Computed values

| crystal | symmetry | case | functional | remark | result |
|---|---|---|---|---|---|
| Y₃Rh | No. 62 | isolated Al solute atom | DFT-r2SCAN | it replaces Rh | enthalpy of solution at saturation 0.63 eV; volume change 10.2 Å³ per solute atom |
| ZrSiSe | No. 129 | isolated Ca solute atom | DFT-r2SCAN | it replaces Zr | enthalpy of solution at saturation 2.01 eV; volume change 7.6 Å³ per solute atom |
| Mo₃Pd₂N | No. 213 | isolated Al solute atom | DFT-r2SCAN | it replaces Pd | enthalpy of solution at saturation 0.55 eV; volume change 0.1 Å³ per solute atom |
| Mo₆SbS₈ | No. 148 | isolated Cu solute atom | DFT-r2SCAN | it replaces Sb | enthalpy of solution at saturation -0.34 eV; volume change -1.4 Å³ per solute atom |
| Ni2Si | Pnma | dilute Fe solute | DFT-r2SCAN | it replaces Ni | enthalpy of solution at saturation 0.22 eV; volume change 1.1 Å³ per solute atom; magnetic moment of the solute atom 2.0 μ_B |
| rock-salt TiC | Fm-3m | dilute Te solute | DFT-r2SCAN | it replaces C | enthalpy of solution at saturation 5.64 eV; volume change 21.2 Å³ per solute atom; strongest solute–vacancy binding energy among neighboring sites 0.14 eV |
| CoCu₂Al₇ | No. 128 | isolated Ru solute atom | DFT-r2SCAN | it replaces Co | enthalpy of solution at saturation 0.06 eV; volume change 7.8 Å³ per solute atom |
| TaRu₃ | No. 187 | isolated Si solute atom | DFT-r2SCAN | it replaces Ta | enthalpy of solution at saturation -0.49 eV; volume change -5.5 Å³ per solute atom |
| Ti5Si | R32 | dilute As solute | DFT-r2SCAN | it replaces Si | enthalpy of solution at saturation 0.55 eV; volume change 1.0 Å³ per solute atom |
| Hf₃Al₃C₅ | No. 194 | dilute oxygen on the carbon site (O_C) | DFT-r2SCAN | - | enthalpy of solution at saturation 1.81 eV; volume change -0.8 Å³ per solute atom |
| Co₂B | No. 140 | isolated Fe solute atom | DFT-r2SCAN | it replaces Co | enthalpy of solution at saturation 0.31 eV; volume change 1.1 Å³ per solute atom; magnetic moment of the solute atom 2.7 μ_B |
| Ti3Cu3O | Fd-3m | dilute Hf solute | DFT-r2SCAN | it replaces Ti | enthalpy of solution at saturation 0.73 eV; volume change 4.6 Å³ per solute atom |
| Nb₃B₄ | No. 71 | isolated Mn solute atom | DFT-r2SCAN | it replaces Nb | enthalpy of solution at saturation 0.54 eV; volume change -3.2 Å³ per solute atom; magnetic moment of the solute atom 3.1 μ_B |
| CaPdSi | No. 14 | isolated Co solute atom | DFT-r2SCAN | it replaces Pd | enthalpy of solution at saturation 0.63 eV; volume change -0.4 Å³ per solute atom |
| alpha-MoGe₂ | - | isolated P solute atom | DFT-r2SCAN | it replaces Ge | enthalpy of solution at saturation 0.46 eV; volume change -3.4 Å³ per solute atom |
| SrIn₄ | No. 139 | isolated Al solute atom | DFT-r2SCAN | it replaces In | enthalpy of solution at saturation 0.16 eV; volume change -9.6 Å³ per solute atom |
| C16 CuAl₂ | - | isolated Bi solute atom | DFT-r2SCAN | it replaces Al | enthalpy of solution at saturation 1.63 eV; volume change 15.3 Å³ per solute atom |
| Sc₂Rh₅ZnB₂ | No. 127 | isolated Cu solute atom | DFT-r2SCAN | it replaces Sc | enthalpy of solution at saturation -0.38 eV; volume change -5.6 Å³ per solute atom |
| Ti₃Rh₂In₃ | No. 189 | isolated W solute atom | DFT-r2SCAN | it replaces Rh | enthalpy of solution at saturation 1.15 eV; volume change 4.6 Å³ per solute atom |
| ScMnGe | P-62m | dilute B solute on Ge's site | DFT-r2SCAN | - | enthalpy of solution at saturation 0.57 eV; volume change -11.8 Å³ per solute atom |
| CaPd₂P₂ | No. 139 | isolated Al solute atom | DFT-r2SCAN | it replaces P | enthalpy of solution at saturation 0.90 eV; volume change 4.9 Å³ per solute atom |
| Ti₇TaC₈ | No. 225 | isolated Mg solute atom | DFT-r2SCAN | it replaces Ti | enthalpy of solution at saturation 2.01 eV; volume change 2.2 Å³ per solute atom |
| TiNbN2 | P4/mmm | dilute O solute on N's site | DFT-r2SCAN | - | enthalpy of solution at saturation 0.34 eV; volume change 1.4 Å³ per solute atom |
| BaNi₉As₅ | No. 194 | isolated Al solute atom | DFT-r2SCAN | it replaces As | enthalpy of solution at saturation 0.64 eV; volume change 1.5 Å³ per solute atom |
| Sr₂Cu₂O₅ | No. 55 | isolated Zr solute atom | DFT-r2SCAN | it replaces Sr | enthalpy of solution at saturation 0.41 eV; volume change -4.5 Å³ per solute atom |
| Hf5Al3N | P63/mcm | dilute Si solute | DFT-r2SCAN | it replaces Al | enthalpy of solution at saturation 0.09 eV; volume change -4.5 Å³ per solute atom |
| Sc₃PtSi₃ | No. 62 | isolated Ca solute atom | DFT-r2SCAN | it replaces Sc | enthalpy of solution at saturation 0.45 eV; volume change 7.6 Å³ per solute atom |
| rock-salt ZrN | - | isolated As solute atom | DFT-r2SCAN | it replaces N | enthalpy of solution at saturation 3.59 eV; volume change 15.9 Å³ per solute atom; strongest solute–vacancy binding energy among neighboring sites 1.23 eV |
| ScGe₂ | No. 63 | isolated P solute atom | DFT-r2SCAN | it replaces Ge | enthalpy of solution at saturation 0.84 eV; volume change -5.0 Å³ per solute atom |
| SrPtIn | No. 62 | isolated Si solute atom | DFT-r2SCAN | it replaces In | enthalpy of solution at saturation 0.87 eV; volume change -8.0 Å³ per solute atom |
| AlB2-type TiB₂ | No. 191 | isolated Bi solute atom | DFT-r2SCAN | it replaces Ti | enthalpy of solution at saturation 7.62 eV; volume change 14.0 Å³ per solute atom |
| Ba2Nb5O9 | P4/mmm | dilute La solute | DFT-r2SCAN | it replaces Ba | enthalpy of solution at saturation 0.83 eV; volume change -3.1 Å³ per solute atom |